Calculated properties

compound & symmetry & case & experiment & method & remark & result \\
\hline
NaCuC2 & No. 123 & -0.5% uniaxial strain parallel to [100] & - & r2SCAN & doubtful & relative permittivity ε_r (electronic contribution, averaged over directions) 4.561; zero-frequency electronic refractive index (directional average) 2.136 \\
ZnCd2C3N6 & C2/m & - & - & r2SCAN+D3(BJ)-ATM & - & relative permittivity ε_r (electronic contribution, averaged over directions) 4.276; zero-frequency electronic refractive index (directional average) 2.068 \\
Na3LaAc2Te6 & C2/m & - & - & r2SCAN+D3(BJ) & - & relative permittivity ε_r (electronic contribution, averaged over directions) 6.095; zero-frequency electronic refractive index (directional average) 2.469 \\
CsK2BiF6 & No. 146 & - & - & PBEsol & - & relative permittivity ε_r (electronic contribution, averaged over directions) 2.282; zero-frequency electronic refractive index (directional average) 1.511; birefringence n_∥ − n_⊥ relative to the optic axis -0.014 \\
MgInGaHfO6 & No. 146 & - & - & r2SCAN+D3(BJ) & - & relative permittivity ε_r (electronic contribution, averaged over directions) 4.010; zero-frequency electronic refractive index (directional average) 2.003; birefringence n_∥ − n_⊥ relative to the optic axis -0.048 \\
BaSrV2O7 & No. 5 & - & - & r2SCAN & - & relative permittivity ε_r (electronic contribution, averaged over directions) 3.283; zero-frequency electronic refractive index (directional average) 1.812 \\
BaPbLu4O8 & No. 38 & (001) biaxial strain, ε = +3% & - & r2SCAN & - & relative permittivity ε_r (electronic contribution, averaged over directions) 4.511; zero-frequency electronic refractive index (directional average) 2.124 \\
LuHfNO2 & No. 24 & - & - & PBEsol & - & relative permittivity ε_r (electronic contribution, averaged over directions) 5.912; zero-frequency electronic refractive index (directional average) 2.432 \\
Sr5MgSeS5 & No. 8 & - & - & PBEsol & - & relative permittivity ε_r (electronic contribution, averaged over directions) 5.137; zero-frequency electronic refractive index (directional average) 2.267 \\
KAuH2 & No. 71 & - & - & PBEsol & doubtful & relative permittivity ε_r (electronic contribution, averaged over directions) 5.355; zero-frequency electronic refractive index (directional average) 2.314 \\
NaIn2Cl3 & C2/m & - & - & PBEsol & - & relative permittivity ε_r (electronic contribution, averaged over directions) 4.977; zero-frequency electronic refractive index (directional average) 2.231 \\
SrLiAuGeS2Se2 & No. 1 & - & - & r2SCAN & doubtful & relative permittivity ε_r (electronic contribution, averaged over directions) 5.878; zero-frequency electronic refractive index (directional average) 2.425 \\
Rb2InBr5 & No. 123 & - & - & PBEsol & - & relative permittivity ε_r (electronic contribution, averaged over directions) 3.115; zero-frequency electronic refractive index (directional average) 1.765 \\
NH4Br & No. 44 & - & NH4Br (B2, Pm-3m): refractive index 1.7108 (at 589 nm); NH4Br (solid, Pm-3m): electronic permittivity 2.9 & r2SCAN & - & relative permittivity ε_r (electronic contribution, averaged over directions) 2.504; zero-frequency electronic refractive index (directional average) 1.582 \\
RbAgNa2SeS & Imm2 & - & - & r2SCAN & doubtful & relative permittivity ε_r (electronic contribution, averaged over directions) 5.150; zero-frequency electronic refractive index (directional average) 2.269 \\
chalcopyrite AgAlSe2 & I-42d & at 0.5 GPa & AgAlSe2 (chalcopyrite, I-42d) at ambient pressure: refractive index 2.47 & PBEsol & doubtful & relative permittivity ε_r (electronic contribution, averaged over directions) 7.382; zero-frequency electronic refractive index (directional average) 2.717 \\
LiC2HO2 & No. 2 & +3% strain along [100], no Poisson relaxation & - & r2SCAN+D3(BJ) & - & relative permittivity ε_r (electronic contribution, averaged over directions) 2.607; zero-frequency electronic refractive index (directional average) 1.615 \\
Bi4O7 & No. 2 & (100) biaxial strain, ε = +1.5% & - & r2SCAN+D4 & - & relative permittivity ε_r (electronic contribution, averaged over directions) 6.013; zero-frequency electronic refractive index (directional average) 2.452 \\
BeCdSn2P4 & No. 82 & - & - & r2SCAN & doubtful & relative permittivity ε_r (electronic contribution, averaged over directions) 10.34; zero-frequency electronic refractive index (directional average) 3.216 \\
LaYO2H2 & No. 115 & (1+1) SL & - & r2SCAN+D3(BJ) & - & relative permittivity ε_r (electronic contribution, averaged over directions) 4.498; zero-frequency electronic refractive index (directional average) 2.121; birefringence n_∥ − n_⊥ relative to the optic axis 0.002 \\
Al2GaBAs4 & No. 25 & - & - & PBEsol & doubtful & relative permittivity ε_r (electronic contribution, averaged over directions) 11.73; zero-frequency electronic refractive index (directional average) 3.424 \\
Cd4Zn2STe5 & No. 156 & - & - & r2SCAN & doubtful & relative permittivity ε_r (electronic contribution, averaged over directions) 7.545; zero-frequency electronic refractive index (directional average) 2.747 \\
K2SnSeTe & No. 11 & - & - & r2SCAN & - & relative permittivity ε_r (electronic contribution, averaged over directions) 5.926; zero-frequency electronic refractive index (directional average) 2.434 \\
NaAg2BiBrCl5 & No. 1 & - & - & PBEsol & - & relative permittivity ε_r (electronic contribution, averaged over directions) 4.278; zero-frequency electronic refractive index (directional average) 2.068 \\
AuGeAs & No. 160 & - & - & HLE16 & doubtful & relative permittivity ε_r (electronic contribution, averaged over directions) 10.29; zero-frequency electronic refractive index (directional average) 3.207 \\
Sr4O2I3Br & Cm & - & - & PBEsol & - & relative permittivity ε_r (electronic contribution, averaged over directions) 3.966; zero-frequency electronic refractive index (directional average) 1.992 \\
BaSr3Br4I4 & No. 107 & - & - & r2SCAN & - & relative permittivity ε_r (electronic contribution, averaged over directions) 3.740; zero-frequency electronic refractive index (directional average) 1.934; birefringence n_∥ − n_⊥ relative to the optic axis 0.011 \\
CdSiF6 & No. 148 & constrained to the HgSiF6 lattice & - & HLE16 & - & relative permittivity ε_r (electronic contribution, averaged over directions) 1.847; zero-frequency electronic refractive index (directional average) 1.359; birefringence n_∥ − n_⊥ relative to the optic axis 0.009 \\
MgCu2HfTe4 & No. 121 & - & - & r2SCAN & doubtful & relative permittivity ε_r (electronic contribution, averaged over directions) 8.649; zero-frequency electronic refractive index (directional average) 2.941 \\
MgZn4SeTe4 & No. 160 & under 1 GPa & - & PBEsol & doubtful & relative permittivity ε_r (electronic contribution, averaged over directions) 8.116; zero-frequency electronic refractive index (directional average) 2.849 \\
LaYO3 & No. 10 & - & - & r2SCAN+D3(BJ) & - & relative permittivity ε_r (electronic contribution, averaged over directions) 4.289; zero-frequency electronic refractive index (directional average) 2.071 \\
Cs4Pt2S2TeSe & No. 8 & under 8 GPa & - & PBEsol & doubtful & relative permittivity ε_r (electronic contribution, averaged over directions) 7.615; zero-frequency electronic refractive index (directional average) 2.760 \\